DFT results

compound, symmetry, case, lab value, functional, remark, result
BiSb3S3Te3, Imm2, at 2 GPa, -, MACE-MPA-0 (machine-learned potential), -, volume 27.5 A^3/atom
Al4Ru5W, P4/mmm, at 5 GPa, -, M06-SX, -, mean density of states in a window of roughly ±0.2 eV centred on E_F 0.316 states/eV per atom
Cd2CaS3, C2/m, on the lattice of CaMg2S3, -, PET-OMat-S (machine-learned potential), -, G_H 39.06 GPa; E_VRH 103.6 GPa; Poisson's ratio from the Hill-averaged bulk and shear moduli 0.326; polycrystalline longitudinal sound velocity 5.450 km s⁻¹; polycrystalline shear wave velocity 2.771 km s⁻¹; Debye temperature from elastic constants 342.6 K
GaZnPdPt, P4mm, -, -, HSEsol, -, mean density of states in a window of roughly ±0.2 eV centred on E_F 0.224 states/eV per atom; average electron speed at the Fermi level 9.291 10⁵ m/s
La2Cs2SSe3, P3m1, -, -, r²SCAN, -, effective mass of electrons 0.62 mₑ
Mn2TiSe6, P-3m1, at 3 GPa, -, PBEsol+DMFT, -, highest long-lived on-site d-electron moment in the paramagnetic (PM) phase 2.986 μ_B; maximum instantaneous local moment of a d shell 3.254 μ_B
Pd7V3, C2/m, spins alternating (010) planes, -, DFT-LDA, doubtful: it includes the strain energy of another functional's geometry, energy relative to the ferromagnetically initialized configuration 13.70 meV per V atom
hexagonal Mn3Ge, -, -0.75% uniaxial strain along [0001], "unstrained Mn3Ge (D0_22, I4/mmm): saturation moment per atom 0.23 μB (298 K, composition Mn3.4Ge)", LAK, -, net magnetic moment μ 2.68 μB per atom